Calculations on the palladium interstitial (Pd<sub>i</sub>) in cubic scandium(III) oxide (Ia-3) with hybrid DFT (HSE06) (remark: a further charge may be stable; a lower state may be missing; this method missed its lab check) yield a highest thermodynamically stable charge state of 4 e and a lowest stable charge state q of 0.00 e.
Calculations on substitutional antimony on the selenium site (Sb<sub>Se</sub>) in rock-salt lead(II) selenide with hybrid DFT (HSE06) (remark: this method missed its lab check) yield a highest thermodynamically stable charge state of 0.00 e and a lowest stable charge state q of -1 e.
With DD-RSH-CAM, we obtain for substitutional phosphorus on the aluminum site (P<sub>Al</sub>) in magnesium aluminum oxide spinel (Fd-3m) (remark: a further charge may be stable) a highest thermodynamically stable charge state of 2 e and a lowest stable charge state q of 0.00 e.
With r2SCAN with HSE06 band edges, we obtain for the magnesium interstitial (Mg<sub>i</sub>) in ordered ZnSe<sub>0.25</sub>S<sub>0.75</sub> (P-43m) (atomically ordered alloy) (remark: a lower state may be missing; a further charge may be stable) a highest thermodynamically stable charge state of 2 e.
Calculations on substitutional arsenic on the oxygen site (As<sub>O</sub>) in inverse spinel zinc orthostannate (P4<sub>1</sub>22) (at the 8d position surrounded by 3 Zn and 1 Sn atoms at 2.04 Å on average) with r2SCAN with HSE06 band edges (remark: a lower state may be missing; a further charge may be stable; this method missed its lab check) yield a highest thermodynamically stable charge state of 5 e and a lowest stable charge state q of -1 e.
Calculations on substitutional ruthenium on the magnesium site (Ru<sub>Mg</sub>) in ordered Mg<sub>0.75</sub>Cd<sub>0.25</sub>Te (P-43m) (atomically ordered alloy) with DD-RSH-CAM (remark: a charge may not be stable) yield a highest thermodynamically stable charge state of 2 e.
Calculations on substitutional bromine on the phosphorus site (Br<sub>P</sub>) in ordered In<sub>0.25</sub>Al<sub>0.75</sub>P (P-43m) (atomically ordered alloy) with r2SCAN with HSE06 band edges (remark: a further charge may be stable) yield a highest thermodynamically stable charge state of 2 e and a lowest stable charge state q of 0.00 e.
Calculations on substitutional copper on the titanium site (Cu<sub>Ti</sub>) in tetragonal barium titanium oxide with hybrid DFT (HSE06) (remark: the perfect host is probably unstable at 0 K; this method missed its lab check) yield a highest thermodynamically stable charge state of 1 e.
With hybrid DFT (HSE06), we obtain for interstitial Li in wurtzite CdSe (P63mc) (remark: a lower state may be missing; this method missed its lab check) a highest thermodynamically stable charge state of 1 e and a lowest stable charge state q of 0.00 e.
Calculations on substitutional chromium on the zirconium site (Cr<sub>Zr</sub>) in ordered Hf<sub>0.5</sub>Zr<sub>0.5</sub>O<sub>2</sub> (Cmmm) with DD-RSH-CAM (remark: this method missed its lab check) yield a highest thermodynamically stable charge state of 2 e and a lowest stable charge state q of -2 e.
With r2SCAN+rVV10 with HSE06 band edges, we obtain for substitutional gallium on the zinc site (Ga<sub>Zn</sub>) in ordered Mg<sub>0.5</sub>Zn<sub>0.5</sub>Se (P-4m2) (atomically ordered alloy) (remark: a further charge may be stable; this method missed its lab check) a highest thermodynamically stable charge state of 1 e and a lowest stable charge state q of 0.00 e.
Calculations on free-standing puckered SnSe ML with Ga at one Sn site with dielectric-dependent range-separated hybrid r2SCAN yield a q<sub>max</sub> (stable charge states) of 1 e and a minimum stable defect charge q<sub>min</sub> of -1 e.
Calculations on substitutional sodium on the gallium site (Na<sub>Ga</sub>) in ordered Ga<sub>0.25</sub>Al<sub>0.75</sub>P (P-43m) (atomically ordered alloy) with r2SCAN with HSE06 band edges yield a highest thermodynamically stable charge state of 1 e and a lowest stable charge state q of -2 e.
With r2SCAN+rVV10 with HSE06 band edges, we obtain for substitutional arsenic on the selenium site (As<sub>Se</sub>) in orthorhombic antimony(III) selenide (Pnma) (Wyckoff position 4c, coordinated by 5 Sb at an average distance of 3.00 Å) (remark: a further charge may be stable; this method missed its lab check) a highest thermodynamically stable charge state of 5 e and a lowest stable charge state q of -1 e.
Calculations on interstitial O in MgZn3Se4 (P-43m) (an ordered alloy) with hybrid DFT (HSE06) (remark: a lower state may be missing; this method missed its lab check) yield a highest thermodynamically stable charge state of 1 e and a lowest stable charge state q of -2 e.
Calculations on Bi on Sc's site in ScAl7N8 (Cm) (an ordered alloy) with hybrid DFT (HSE06) yield a highest thermodynamically stable charge state of 2 e.
With DD-RSH-CAM, we obtain for substitutional Ni on the Dy site in cubic dysprosium oxide (at the 8a Wyckoff position with 6 O nearest neighbours, average distance 2.28 Å) (remark: a further charge may be stable; this method missed its lab check) a highest thermodynamically stable charge state of 1 e and a lowest stable charge state q of -1 e.
With r2SCAN with HSE06 band edges, we obtain for substitutional vanadium on the gallium site in luzonite Ga<sub>0.75</sub>Al<sub>0.25</sub>As (P-43m) (atomically ordered alloy) (remark: this method missed its lab check) a highest thermodynamically stable charge state of 0.00 e and a lowest stable charge state q of -1 e.
With DD-RSH-CAM, we obtain for substitutional rhenium on the silicon site (Re<sub>Si</sub>) in zircon-type ZrSiO<sub>4</sub> (remark: a further charge may be stable) a highest thermodynamically stable charge state of 3 e.
Calculations on substitutional bromine on the oxygen site (Br<sub>O</sub>) in cubic perovskite strontium titanium oxide with hybrid DFT (HSE06) (remark: a further charge may be stable; this method missed its lab check) yield a highest thermodynamically stable charge state of 1 e and a lowest stable charge state q of 0.00 e.
Calculations on substitutional iron on the aluminum site (Fe<sub>Al</sub>) in ordered Ga<sub>0.5</sub>Al<sub>0.5</sub>Sb (P-4m2) (atomically ordered alloy) with hybrid DFT (HSE06) (remark: this method missed its lab check) yield a highest thermodynamically stable charge state of 0.00 e and a lowest stable charge state q of -1 e.
With hybrid DFT (HSE06), we obtain for substitutional iridium on the aluminum site (Ir<sub>Al</sub>) in ordered In<sub>0.5</sub>Al<sub>0.5</sub>P (P-4m2) (remark: a charge may not be stable) a highest thermodynamically stable charge state of 2 e and a lowest stable charge state q of -2 e.
Calculations on substitutional tin on the phosphorus site (Sn<sub>P</sub>) in ordered Ga<sub>0.75</sub>Al<sub>0.25</sub>P (P-43m) (atomically ordered alloy) with hybrid DFT (HSE06) (remark: not checked against measurements) yield a highest thermodynamically stable charge state of 1 e and a lowest stable charge state q of -1 e.
Calculations on B on Y's site in YAG (Y3Al5O12) (Ia-3d) with DD-RSH-CAM (remark: a further charge may be stable) yield a highest thermodynamically stable charge state of 1 e.